DFT results

When Mg2CrWO8 (Amm2) is calculated with DFT (PBE), the harmonic mean of the directional hole effective masses is 2.531 m_e.
We ran DFT (r2SCAN) on trigonal ordered AlAs0.5Sb0.5 (P3m1, no. 156) and found that its harmonic mean of the directional hole effective masses is 0.262 m_e, its G_H is 36.66 GPa, its Hill-averaged Young's modulus is 92.24 GPa, its stiffness matrix element C11 is 116.3 GPa and its stiffness matrix element C12 is 41.25 GPa.
We ran DFT (r2SCAN) on trigonal ordered ZnS0.25Se0.5Te0.25 (P3m1, no. 156) (+2.4% (0001) biaxial strain, out-of-plane dimension fixed) and found that its harmonic mean of the directional hole effective masses is 0.321 m_e, its E_strained − E_unstrained is 11.21 meV atom⁻¹ and its mean in-plane normal stress in the tension-positive convention is 3.124 GPa.
We ran DFT (PBE) on La2YLuO6 (P3m1) (-1.5% biaxial strain in the (0001) plane) (remark: doubtful) and found that its harmonic mean of the directional hole effective masses is 1.274 m_e.
When CsLuSn2O6 (Amm2) (at 1.5 GPa) is calculated with DFT (PBEsol), the harmonic mean of the directional hole effective masses is 1.839 m_e.
We ran DFT (r2SCAN) on α-MgH2 (P42/mnm, no. 136) and found that its harmonic mean of the directional hole effective masses is 1.058 m_e.
When trigonal W2MoO9 (P-3m1, no. 164) (+1.2% equibiaxial strain in (11-20)) is calculated with DFT (r2SCAN) (remark: doubtful), the harmonic mean of the directional hole effective masses is 1.772 m_e.
When Ga3Al3P2As4 (P3m1) (+2.25% shear strain between [1-100] and [0001]) is calculated with optB88-vdW, the harmonic mean of the directional hole effective masses is 0.199 m_e.
When rhombohedral Li6InAuS4 (R-3, no. 148) is calculated with DFT (PBEsol) (remark: doubtful), the harmonic mean of the directional hole effective masses is 0.761 m_e.
We ran DFT (LDA) on monoclinic ordered Mg0.375Cd0.5Hg0.125S (Pm, no. 6) and found that its harmonic mean of the directional hole effective masses is 0.421 m_e.
We ran DFT (PBE) on rhombohedral Al2CS (R3m, no. 160) (-1.2% equibiaxial strain in (0001)) (remark: doubtful) and found that its harmonic mean of the directional hole effective masses is 0.495 m_e.
We ran DFT (LDA) on trigonal ordered Ga0.75Al0.25Te0.125Se0.875 (P3m1, no. 156) (+1% equibiaxial strain in (10-10)) and found that its harmonic mean of the directional hole effective masses is 0.260 m_e.
When tetragonal ordered Na0.5Li0.5BO2 (I-4, no. 82) (uniaxially strained by -2.4% along [110]) is calculated with PBE+D3(BJ), the harmonic mean of the directional hole effective masses is 3.782 m_e, the E_strained − E_unstrained is 2.724 meV atom⁻¹ and the stress along the uniaxial loading direction (positive for tension) is -4.680 GPa.
We ran DFT (PBE) on orthorhombic BaPbSn2O6 (Pmm2, no. 25) (+2% (100) biaxial strain, out-of-plane dimension fixed) (remark: doubtful: the gap is so narrow that the bands may be inverted) and found that its harmonic mean of the directional hole effective masses is 1.335 m_e.
We ran DFT (r2SCAN) on MgZnTe2 (Cm) and found that its harmonic mean of the directional hole effective masses is 0.369 m_e.
When m-ZrO2 (+2% equibiaxial strain in (001)) is calculated with DFT (PBEsol) (remark: doubtful), the harmonic mean of the directional hole effective masses is 2.538 m_e.
We ran revPBE on GaAlP2 (P-4m2) (+0.5% biaxial strain in the (001) plane) and found that its harmonic mean of the directional hole effective masses is 0.277 m_e.
We ran DFT (PBEsol) on Ba3Ge2 (P43212) (remark: doubtful) and found that its harmonic mean of the directional hole effective masses is 0.931 m_e.
We ran AM05 on tetragonal ordered In0.25Sc0.5Al0.25N (P-4m2, no. 115) (remark: doubtful) and found that its harmonic mean of the directional hole effective masses is 6.081 m_e.
We ran GFN1-xTB (tight binding) on monoclinic GeSi2N4 (Pm, no. 6) (+2% equibiaxial strain in (001)) and found that its harmonic mean of the directional hole effective masses is 2.033 m_e, its E_strained − E_unstrained is 8.741 meV atom⁻¹ and its mean in-plane normal stress in the tension-positive convention is 5.857 GPa.
When monoclinic CaMn2O4 (C2/c, no. 15) is calculated with revTPSS, the harmonic mean of the directional hole effective masses is 1.951 m_e and the largest local magnetic moment (spin contribution) is 3.561 μ_B. When CaMn2O4 (orthorhombic, Pbcm) is measured, the ordered moment is 3.6 μB (for Mn, 4.2 K).
When monoclinic SnWO5 (Pm, no. 6) is calculated with DFT (PBE), the harmonic mean of the directional hole effective masses is 2.181 m_e.
When t-HfO2 (-1.2% equibiaxial strain in (100)) is calculated with DFT (PBEsol) (remark: doubtful), the harmonic mean of the directional hole effective masses is 2.109 m_e.
When trigonal Mg2Zn4S3Se3 (P3m1, no. 156) is calculated with DFT (r2SCAN), the harmonic mean of the directional hole effective masses is 0.473 m_e.
When hexagonal TiCO4 (P63mc, no. 186) is calculated with DFT (PBE) (remark: doubtful), the harmonic mean of the directional hole effective masses is 1.726 m_e.
When monoclinic Hf3SiO8 (P2/m, no. 10) is calculated with DFT (PBEsol), the harmonic mean of the directional hole effective masses is 1.956 m_e.
We ran PBEsol+D3(BJ) on Mg2Hg3STe4 (Cm) (remark: doubtful: the gap is so narrow that the bands may be inverted) and found that its harmonic mean of the directional hole effective masses is 0.087 m_e.
We ran DFT (LDA) on trigonal ordered AlIn0.5Ga0.5O3 (P-3m1, no. 164) (uniaxially strained by +0.75% along [0001]) and found that its harmonic mean of the directional hole effective masses is 1.496 m_e, its E_strained − E_unstrained is 0.460 meV atom⁻¹ and its stress along the uniaxial loading direction (positive for tension) is 2.237 GPa.
When YScGaN3 (P3m1) is calculated with DFT (PBE), the harmonic mean of the directional hole effective masses is 0.662 m_e.
We ran DFT (PBEsol) on BaK2S2 (P-3m1) (+1% uniaxial strain along [11-20], other dimensions held) (remark: doubtful) and found that its harmonic mean of the directional hole effective masses is 2.477 m_e.
We ran rSCAN on thenardite (Na2SO4) (Fddd) (+3% biaxial strain in the (001) plane) (remark: doubtful) and found that its harmonic mean of the directional hole effective masses is 6.765 m_e.
When Cd3HgZn2S6 (Cm) (+2.4% uniaxial strain along [100], other dimensions held) is calculated with RPBE, the harmonic mean of the directional hole effective masses is 0.391 m_e.